Compound, Symmetry, Case, Method, Result
wurtzite InN, P63mc, "(10-10) surface, 6.1 Å film", r²SCAN, avg. NN distance r_NN 2.072 Å; vertical distance between the film's topmost and bottommost nuclei 4.126 Å; minimum interatomic distance 2.049 Å
Ca4YSe5, "I4/mmm, tetragonal", "(110) surface, t_film = 11.6 Å", HSE06, electron work function 2.18 eV
Zr2Pt2SSe7, "P3m1, trigonal", "point defect Sb_Se (site 3 of 7), 1 of 21 replaced", r²SCAN, DOS near E_F (about ±0.4 eV) 0.206 states/eV per atom
La2Pd3AgGe4, C222, -, r²SCAN, DOS near E_F (about ±0.4 eV) 0.457 states/eV per atom